At the r²SCAN level, K$_4$Si$_2$AsP$_3$ (Cm) shows a hole eff. mass (directional harmonic avg.) of 0.952 m_0, a G$_{Hill}$ of 13.53 GPa, an E$_{Hill}$ of 34.60 GPa, an energy of mixing ΔE$_{mix}$ (reference states: K$_2$SiP$_2$ and K$_2$SiAs$_2$, both in space group Ibam) of 1.342 meV/atom, a Poisson's ratio (Voigt–Reuss–Hill average) of 0.279 and a polycrystalline longitudinal sound velocity of 4.403 km/s.
According to r²SCAN, CsRhS$_2$ (C2/m) has a hole eff. mass (directional harmonic avg.) of 1.049 m_0.
At the HSE06 level, V$_2$CdCl$_6$ (C2/m) (remark: not the ground state; doubtful) shows a hole eff. mass (directional harmonic avg.) of 6.060 m_0.
At the r2SCAN+D3(BJ) level, a nanosheet of HfTeSe$_4$ (P2/m) (N = 4 layers) (remark: doubtful) shows a hole eff. mass (directional harmonic avg.) of 0.270 m_0.
According to r2SCAN+D3(BJ)-ATM, SrBeSbH (P3m1) has a hole eff. mass (directional harmonic avg.) of 0.438 m_0.
At the PBEsol level, orthorhombic Al2GaInCu4S8 (Amm2, orthorhombic) shows a hole eff. mass (directional harmonic avg.) of 0.412 m_0, a median photon energy of the optical transitions of 5.126 eV and an energy of mixing ΔE$_{mix}$ (reference states: Cu$_2$InAlS$_4$ and Cu$_2$GaAlS$_4$, both in space group I-42m) of 4.650 meV/atom.
According to PBEsol, Al$_2$SnTe (I-42d) has a hole eff. mass (directional harmonic avg.) of 0.178 m_0, a G$_{Hill}$ of 23.16 GPa, an E$_{Hill}$ of 59.41 GPa, an elastic stiffness c11 of 65.95 GPa, an elastic stiffness c12 of 36.45 GPa and an elastic stiffness c13 of 34.25 GPa.
According to LMBJ, Ca2GeS4 (Fddd) has a hole eff. mass (directional harmonic avg.) of 1.084 m_0.
At the r²SCAN level, Sr$_2$ScBiO$_6$ (P2$_1$/c) (remark: doubtful) shows a hole eff. mass (directional harmonic avg.) of 2.775 m_0.
According to r2SCAN+D4, a nanosheet of silver tricyanomethanide (AgC$_4$N$_3$) (Ima2) (N = 2 layers) (remark: doubtful) has a hole eff. mass (directional harmonic avg.) of 5.055 m_0.
At the PBEsol level, Ga$_4$Al$_2$AsSb$_5$ (C2) shows a hole eff. mass (directional harmonic avg.) of 0.078 m_0.
According to mTASK, NaLi$_2$AgIn$_2$Ga$_2$S$_8$ (C2) (remark: doubtful) has a hole eff. mass (directional harmonic avg.) of 0.862 m_0.
According to rVV10, a nanosheet of SiSbSe$_3$ (R-3) (1L nanosheet) has a hole eff. mass (directional harmonic avg.) of 0.706 m_0.
According to HSE06, LaInZnTe3 (P21/m) has a hole eff. mass (directional harmonic avg.) of 0.463 m_0, a G$_{Hill}$ of 12.51 GPa, an E$_{Hill}$ of 30.34 GPa, a Poisson's ratio (Voigt–Reuss–Hill average) of 0.212, a polycrystalline longitudinal sound velocity of 2.523 km/s and an isotropic aggregate V$_S$ of 1.525 km/s.
At the rev-vdW-DF2 level, HfZr$_2$S$_3$Se$_3$ (Cm) shows a hole eff. mass (directional harmonic avg.) of 0.291 m_0.
According to rev-vdW-DF2, Al$_3$GaTe$_2$Se$_2$ (Cm) has a hole eff. mass (directional harmonic avg.) of 0.240 m_0.
At the r2SCAN+rVV10 level, TlCoBiCl6 (P312) (remark: doubtful) shows a hole eff. mass (directional harmonic avg.) of 3.541 m_0.
According to PBEsol+D3, BaSr$_2$Si$_3$O$_9$ (R3m) has a hole eff. mass (directional harmonic avg.) of 1.524 m_0.
According to PBEsol, MgAg$_2$SiTe$_4$ (I-42m) has a hole eff. mass (directional harmonic avg.) of 0.195 m_0, a G$_{Hill}$ of 14.04 GPa, an E$_{Hill}$ of 38.26 GPa, an elastic stiffness c11 of 59.17 GPa, an elastic stiffness c12 of 41.80 GPa and an elastic stiffness c13 of 40.29 GPa.
At the r²SCAN level, Ba$_2$SrLu$_4$O$_9$ (R3) shows a hole eff. mass (directional harmonic avg.) of 1.164 m_0 and an energy of mixing ΔE$_{mix}$ (reference states: Ba$_3$Lu$_4$O$_9$ and Sr$_3$Lu$_4$O$_9$, both in space group R3) of -11.02 meV/atom.
At the rVV10 level, a sheet of SnSe (P21/m) (4 layers) (remark: doubtful: the cells may differ in a second way, such as a distortion that only some of them made, so their differences needn't come from the stated change) shows a hole eff. mass (directional harmonic avg.) of 0.170 m_0.
At the r²SCAN level, Ga$_2$S$_2$Te (Cc) shows a hole eff. mass (directional harmonic avg.) of 0.670 m_0.
According to PBEsol+D3(BJ), a nanosheet of magnesium iodide (MgI$_2$) (P3m1) (1L nanosheet) has a hole eff. mass (directional harmonic avg.) of 0.935 m_0.
At the r2SCAN+D3(BJ) level, a sheet of PtS2 (R-3m) (2 layers) shows a hole eff. mass (directional harmonic avg.) of 0.896 m_0.